Relaxed structures from a DFT study of the etch step (*O)SiF3 + Cl(g) → *O• + SiClF3(g) (Cl• breaking the last Si-O back bond, from the Si side; once the site has reacted with 1 HF) on amorphous SiO2 with 4.1 F per nm²

They can include metastable forms and reference structures, such as a clean host or a free molecule. Learned potentials proposed many of the starting structures, and made any amorphous part.

A slab (ClF7H7O54Si29, net moment 1 μB), relaxed in r2SCAN+rVV10 with the first 34 atoms held:
98
Lattice="12.0481 0 0 -0.1842 12.0409 0 0 0 27.5" pbc="T T F"
H 6.495 8.504 6
H 1.397 2.37 6.221
H 5.891 4.253 6.189
H 11.44 11.547 6.235
O 0.269 11.591 6.618
O 0.771 2.226 6.933
O 8.161 3.645 7.092
H 10.633 4.226 7.212
Si 6.606 3.958 7.436
Si 6.571 8.685 7.449
Si 0.771 0.764 7.654
O 7.192 10.182 7.743
H 2.94 4.14 7.884
Si 9.444 3.98 8.027
O 5.941 2.668 8.148
O 7.549 7.546 8.092
O 5.076 8.57 8.086
O 2.237 0.405 8.21
O 6.488 5.182 8.481
O 9.145 0.083 8.704
O 11.695 0.874 8.784
O 9.067 5.368 8.81
O 3.884 10.753 8.875
O 9.703 2.679 8.951
Si 7.654 6.183 8.968
Si 7.948 10.878 9
Si 3.326 0.06 9.347
Si 10.2 1.178 9.301
Si 4.285 9.267 9.312
O 8.806 9.659 9.647
O 2.968 8.441 9.835
O 6.863 11.426 10.101
O 5.329 9.28 10.562
O 2.308 11.819 10.685
Si 3.019 4.296 9.329
O 3.002 5.89 9.474
O 4.468 1.167 9.661
Si 5.359 2.516 9.658
O 4.392 3.754 9.989
O 1.821 3.568 10.142
O 7.276 6.466 10.504
Si 2.834 7.026 10.579
O 6.542 2.622 10.776
O 10.357 1.093 10.903
Si 9.17 9.46 11.227
O 1.381 6.789 11.274
O 11.751 3.285 11.537
O 10.649 9.994 11.538
O 4.107 7.042 11.595
O 9.068 3.191 11.708
Si 1.319 3.307 11.662
O 8.999 7.936 11.703
Si 7.104 11.501 11.71
Si 10.473 2.378 11.893
Si 7.639 2.459 11.948
Si 4.978 8.392 11.922
Si 7.666 7.051 11.959
Si 1.989 0.273 12.135
O 7.959 0.881 12.068
O 8.132 10.341 12.098
O 1.947 1.907 12.219
O 0.312 11.78 12.363
O 6.399 7.92 12.524
O 1.732 4.576 12.616
Si 1.178 6.111 12.741
O 5.847 11.393 12.733
Si 11.386 10.596 12.841
O 4.034 9.27 12.896
O 8.074 5.905 13.013
O 2.738 11.603 13.253
O 10.709 1.871 13.4
O 7.166 2.898 13.446
O 11.734 6.063 13.408
O 0.173 9.349 13.447
H 7.401 5.384 13.46
O 1.938 7.198 13.695
O 10.334 11.292 13.881
Si 3.368 10.285 13.966
Si 1.148 8.46 14.391
Si 5.879 11.464 14.373
Si 10.259 0.747 14.461
F 8.695 8.476 14.543
Si 7.384 1.991 14.787
O 6.166 0.943 14.89
O 8.739 1.118 14.864
O 2.292 9.486 14.884
F 7.11 10.646 14.904
O 4.535 10.811 14.945
Si 11.488 6.323 15.009
O 9.929 6.358 15.365
O 0.165 7.719 15.458
Si 8.721 7.365 15.65
F 11.14 0.899 15.75
F 7.352 6.607 15.663
F 0.085 5.126 15.795
F 7.326 2.992 15.996
F 8.899 8.071 17.033
Cl 8.738 4.499 18.009

A slab (ClF7H7O54Si29, net moment 1 μB), relaxed in r2SCAN+rVV10 with the first 34 atoms held:
98
Lattice="12.0481 0 0 -0.1842 12.0409 0 0 0 27.5" pbc="T T F"
H 6.495 8.504 6
H 1.397 2.37 6.221
H 5.891 4.253 6.189
H 11.44 11.547 6.235
O 0.269 11.591 6.618
O 0.771 2.226 6.933
O 8.161 3.645 7.092
H 10.633 4.226 7.212
Si 6.606 3.958 7.436
Si 6.571 8.685 7.449
Si 0.771 0.764 7.654
O 7.192 10.182 7.743
H 2.94 4.14 7.884
Si 9.444 3.98 8.027
O 5.941 2.668 8.148
O 7.549 7.546 8.092
O 5.076 8.57 8.086
O 2.237 0.405 8.21
O 6.488 5.182 8.481
O 9.145 0.083 8.704
O 11.695 0.874 8.784
O 9.067 5.368 8.81
O 3.884 10.753 8.875
O 9.703 2.679 8.951
Si 7.654 6.183 8.968
Si 7.948 10.878 9
Si 3.326 0.06 9.347
Si 10.2 1.178 9.301
Si 4.285 9.267 9.312
O 8.806 9.659 9.647
O 2.968 8.441 9.835
O 6.863 11.426 10.101
O 5.329 9.28 10.562
O 2.308 11.819 10.685
Si 3.019 4.296 9.329
O 3.001 5.89 9.475
O 4.468 1.167 9.662
Si 5.359 2.516 9.658
O 4.392 3.755 9.989
O 1.821 3.566 10.141
O 7.276 6.46 10.506
Si 2.833 7.026 10.579
O 6.542 2.622 10.776
O 10.358 1.094 10.903
Si 9.171 9.46 11.227
O 1.379 6.791 11.274
O 11.75 3.287 11.533
O 10.649 9.994 11.541
O 4.106 7.043 11.596
O 9.067 3.192 11.708
Si 1.318 3.307 11.66
O 8.999 7.935 11.699
Si 7.104 11.501 11.71
Si 10.473 2.379 11.892
Si 7.639 2.458 11.948
Si 4.977 8.392 11.922
Si 7.666 7.051 11.958
Si 1.989 0.273 12.135
O 7.96 0.88 12.065
O 8.132 10.34 12.098
O 1.945 1.907 12.218
O 0.313 11.777 12.363
O 6.4 7.921 12.522
O 1.73 4.577 12.615
Si 1.177 6.111 12.741
O 5.849 11.394 12.735
Si 11.387 10.595 12.845
O 4.035 9.271 12.896
O 8.077 5.918 13.025
O 2.738 11.604 13.253
O 10.713 1.872 13.398
O 7.166 2.898 13.445
H 7.412 5.359 13.436
O 11.733 6.065 13.411
O 0.171 9.347 13.452
O 1.94 7.197 13.695
O 10.338 11.294 13.886
Si 3.369 10.286 13.967
Si 1.15 8.458 14.393
Si 5.88 11.467 14.375
Si 10.26 0.751 14.46
F 8.723 8.504 14.5
Si 7.386 1.996 14.792
O 6.168 0.946 14.892
O 8.739 1.116 14.856
O 2.294 9.486 14.884
F 7.107 10.644 14.908
O 4.535 10.814 14.946
Si 11.488 6.321 15.013
O 9.923 6.37 15.358
O 0.171 7.712 15.462
Si 8.74 7.408 15.619
F 7.361 6.676 15.684
F 11.14 0.907 15.751
F 0.069 5.108 15.787
F 7.341 2.995 15.996
F 8.946 8.145 16.99
Cl 10.651 6.581 18.695

A slab (F4H7O54Si28, net moment 1 μB), relaxed in r2SCAN+rVV10 with the first 34 atoms held:
93
Lattice="12.0481 0 0 -0.1842 12.0409 0 0 0 27.5" pbc="T T F"
H 6.495 8.504 6
H 1.397 2.37 6.221
H 5.891 4.253 6.189
H 11.44 11.547 6.235
O 0.269 11.591 6.618
O 0.771 2.226 6.933
O 8.161 3.645 7.092
H 10.633 4.226 7.212
Si 6.606 3.958 7.436
Si 6.571 8.685 7.449
Si 0.771 0.764 7.654
O 7.192 10.182 7.743
H 2.94 4.14 7.884
Si 9.444 3.98 8.027
O 5.941 2.668 8.148
O 7.549 7.546 8.092
O 5.076 8.57 8.086
O 2.237 0.405 8.21
O 6.488 5.182 8.481
O 9.145 0.083 8.704
O 11.695 0.874 8.784
O 9.067 5.368 8.81
O 3.884 10.753 8.875
O 9.703 2.679 8.951
Si 7.654 6.183 8.968
Si 7.948 10.878 9
Si 3.326 0.06 9.347
Si 10.2 1.178 9.301
Si 4.285 9.267 9.312
O 8.806 9.659 9.647
O 2.968 8.441 9.835
O 6.863 11.426 10.101
O 5.329 9.28 10.562
O 2.308 11.819 10.685
Si 3.023 4.301 9.329
O 3.034 5.896 9.455
O 4.469 1.164 9.659
Si 5.36 2.513 9.66
O 4.389 3.748 9.99
O 1.817 3.605 10.158
O 7.3 6.439 10.521
Si 2.853 7.021 10.569
O 6.533 2.614 10.788
O 10.332 1.077 10.902
O 1.399 6.785 11.248
Si 9.178 9.471 11.218
O 11.733 3.249 11.511
O 10.652 10.025 11.502
O 4.124 7.033 11.587
O 9.051 3.179 11.723
Si 1.295 3.31 11.665
O 9.015 7.943 11.664
Si 7.098 11.489 11.711
Si 10.453 2.358 11.895
Si 4.984 8.386 11.921
Si 7.623 2.446 11.969
Si 7.692 7.064 11.961
Si 1.989 0.286 12.131
O 7.946 0.867 12.077
O 8.133 10.333 12.1
O 1.964 1.923 12.216
O 0.293 11.837 12.331
O 6.411 7.914 12.523
O 1.629 4.582 12.645
Si 1.101 6.127 12.704
O 5.836 11.363 12.727
Si 11.4 10.623 12.797
O 4.02 9.246 12.894
O 8.141 5.943 13.045
O 11.597 6.183 13.198
O 0.244 9.388 13.336
O 2.704 11.577 13.255
O 10.697 1.857 13.402
O 7.154 2.856 13.473
H 7.513 5.636 13.704
O 1.866 7.159 13.71
O 10.356 11.273 13.873
Si 3.342 10.258 13.964
Si 1.106 8.461 14.349
O 9.612 7.631 14.439
Si 5.872 11.41 14.369
Si 10.262 0.724 14.459
Si 10.972 6.734 14.607
Si 7.383 1.94 14.806
O 6.175 0.879 14.906
O 8.74 1.065 14.867
O 2.27 9.446 14.886
F 7.092 10.558 14.872
O 4.514 10.78 14.939
O -0.019 7.77 15.319
F 10.729 5.483 15.524
F 11.151 0.88 15.744
F 7.33 2.924 16.023

A slab (ClF7H7O54Si29, net moment 1 μB), relaxed in r2SCAN+rVV10 with the first 34 atoms held:
98
Lattice="12.0481 0 0 -0.1842 12.0409 0 0 0 27.5" pbc="T T F"
H 6.495 8.504 6
H 1.397 2.37 6.221
H 5.891 4.253 6.189
H 11.44 11.547 6.235
O 0.269 11.591 6.618
O 0.771 2.226 6.933
O 8.161 3.645 7.092
H 10.633 4.226 7.212
Si 6.606 3.958 7.436
Si 6.571 8.685 7.449
Si 0.771 0.764 7.654
O 7.192 10.182 7.743
H 2.94 4.14 7.884
Si 9.444 3.98 8.027
O 5.941 2.668 8.148
O 7.549 7.546 8.092
O 5.076 8.57 8.086
O 2.237 0.405 8.21
O 6.488 5.182 8.481
O 9.145 0.083 8.704
O 11.695 0.874 8.784
O 9.067 5.368 8.81
O 3.884 10.753 8.875
O 9.703 2.679 8.951
Si 7.654 6.183 8.968
Si 7.948 10.878 9
Si 3.326 0.06 9.347
Si 10.2 1.178 9.301
Si 4.285 9.267 9.312
O 8.806 9.659 9.647
O 2.968 8.441 9.835
O 6.863 11.426 10.101
O 5.329 9.28 10.562
O 2.308 11.819 10.685
Si 3.015 4.299 9.329
O 2.995 5.892 9.475
O 4.468 1.167 9.662
Si 5.357 2.518 9.657
O 4.388 3.755 9.987
O 1.816 3.572 10.143
O 7.285 6.471 10.505
Si 2.831 7.028 10.581
O 6.54 2.624 10.775
O 10.358 1.095 10.903
Si 9.173 9.463 11.227
O 1.38 6.795 11.282
O 11.749 3.288 11.544
O 10.651 10.007 11.525
O 4.106 7.04 11.595
O 9.066 3.19 11.709
Si 1.317 3.314 11.665
O 9.002 7.944 11.721
Si 7.105 11.501 11.708
Si 10.472 2.378 11.895
Si 7.636 2.46 11.948
Si 4.977 8.389 11.921
Si 7.669 7.052 11.964
Si 2 0.281 12.137
O 7.954 0.882 12.067
O 8.136 10.344 12.098
O 1.949 1.914 12.218
O 0.328 11.778 12.378
O 6.399 7.92 12.519
O 1.731 4.582 12.62
O 5.846 11.387 12.729
Si 1.18 6.118 12.751
Si 11.388 10.597 12.835
O 4.021 9.279 12.874
O 8.077 5.897 13.01
O 2.768 11.629 13.254
O 10.706 1.865 13.4
O 7.161 2.902 13.444
H 7.413 5.325 13.404
O 11.737 6.069 13.425
O 0.163 9.34 13.432
O 1.939 7.207 13.704
O 10.33 11.287 13.872
Si 3.368 10.289 13.951
Si 1.144 8.471 14.389
Si 5.895 11.465 14.366
Si 10.247 0.739 14.455
F 8.469 8.294 14.631
O 8.726 1.112 14.849
Si 7.375 1.996 14.789
O 6.153 0.945 14.88
O 2.275 9.519 14.868
F 7.138 10.667 14.893
O 4.552 10.788 14.943
Si 11.511 6.331 15.029
O 9.959 6.317 15.411
O 0.162 7.743 15.464
F 11.122 0.887 15.749
F 7.398 6.208 15.719
Si 8.638 7.166 15.704
F 0.157 5.157 15.808
F 7.328 2.984 16
Cl 5.195 8.325 16.024
F 8.73 7.847 17.108
